First-principles data

| Crystal | Symmetry | experiment | Method | Remark | Result |
|---|---|---|---|---|---|
| nickel chromium oxide (Ni2CrO5) | I41/amd, No. 141 | - | r2SCAN+U | - | largest atomic magnetic moment 1.62 μB; magnetization 0.00 T; FM stabilisation energy against the most favourable competing order -39 meV per magnetic atom |
| Co3NSb | Fd-3m, No. 227 | - | PBEsol | the magnetic order is undecided | largest atomic magnetic moment 0.15 μB; magnetization 0.09 T; unsigned degree of spin polarisation at EF 48 %; FM stabilisation energy against the most favourable competing order 3 meV per magnetic atom |
| InMn2Pd2Rh2Sn | R-3m, No. 166 | - | r2SCAN | the magnetic order is undecided | largest atomic magnetic moment 4.09 μB; magnetization 0.00 T; unsigned degree of spin polarisation at EF 0.0 %; FM stabilisation energy against the most favourable competing order -3.4 meV per magnetic atom |
| silver vanadium fluoride (AgVF7) | P21/m, No. 11 | - | r2SCAN+U | - | largest atomic magnetic moment 0.12 μB; magnetization 0.01 T; unsigned degree of spin polarisation at EF 52 %; FM stabilisation energy against the most favourable competing order 4 meV per magnetic atom |
| bismuth aluminum chromium oxide (Bi2AlCrO6) | Pc, No. 7 | - | r2SCAN+U | - | largest atomic magnetic moment 2.39 μB; magnetization 0.00 T; FM stabilisation energy against the most favourable competing order -12 meV per magnetic atom |
| rubidium iron oxide (Rb2FeO4) | P-3m1, No. 164 | - | r2SCAN+U | - | largest atomic magnetic moment 1.43 μB; magnetization 0.00 T; FM stabilisation energy against the most favourable competing order -1 meV per magnetic atom |
| CrF2I2K | P-62m, No. 189 | - | r2SCAN+U | - | largest atomic magnetic moment 2.48 μB; magnetization 0.00 T; FM stabilisation energy against the most favourable competing order -15 meV per magnetic atom |
| cobalt fluoride (CoF3) | C2/c, No. 15 | CoF3 (R-3c): ordered moment = 4.4 μB (for Co, 4.2 K) | HSE06 | - | largest atomic magnetic moment 3.17 μB; magnetization 0.00 T; FM stabilisation energy against the most favourable competing order -135 meV per magnetic atom |
| manganese rhodium telluride (Mn4Rh3Te4) | Amm2, No. 38 | - | r2SCAN+rVV10 | - | largest atomic magnetic moment 4.18 μB; magnetization 0.90 T; unsigned degree of spin polarisation at EF 73 %; FM stabilisation energy against the most favourable competing order 27.4 meV per magnetic atom |
| lithium lanthanum iron oxide (LiLa2FeO6) | C2/m, No. 12 | - | r2SCAN | - | largest atomic magnetic moment 2.37 μB; magnetization 0.00 T; FM stabilisation energy against the most favourable competing order -12 meV per magnetic atom |
| magnesium manganese nitride (MgMnN2) | I-42d, No. 122 | - | r2SCAN | - | largest atomic magnetic moment 2.36 μB; magnetization 0.00 T; unsigned degree of spin polarisation at EF 0.0 %; FM stabilisation energy against the most favourable competing order -10.1 meV per magnetic atom |
| LiV2H4 | C2/m | - | r2SCAN | - | largest atomic magnetic moment 1.39 μB; magnetization 0.00 T; unsigned degree of spin polarisation at EF 0.0 %; FM stabilisation energy against the most favourable competing order -226 meV per magnetic atom |
| B2Mn4PV | I4/mcm, No. 140 | - | r2SCAN | - | largest atomic magnetic moment 2.45 μB; magnetization 1.17 T; unsigned degree of spin polarisation at EF 35 % |
| gallium chromium telluride (Ga3CrTe5) | P3m1, No. 156 | - | r2SCAN+rVV10 | the magnetic order is undecided | largest atomic magnetic moment 3.19 μB; magnetization 0.13 T; FM stabilisation energy against the most favourable competing order 0.0 meV per magnetic atom |
| CsTc2As2 | I4/mmm | - | r2SCAN | the magnetic order is undecided | largest atomic magnetic moment 0.53 μB; magnetization 0.11 T; unsigned degree of spin polarisation at EF 3 %; FM stabilisation energy against the most favourable competing order 0.0 meV per magnetic atom |
| neptunium platinum germanide (NpPt2Ge2) | Cmce, No. 64 | - | r2SCAN | - | largest atomic magnetic moment 3.81 μB; magnetization 0.00 T; unsigned degree of spin polarisation at EF 0.0 %; FM stabilisation energy against the most favourable competing order -191 meV per magnetic atom |